First-principles data

Formula, Symmetry, Case, Theory, EA [eV]
RbCaSb, P4/nmm, "(100) surface, 10.7 Å film", DFT-LDA, 1.8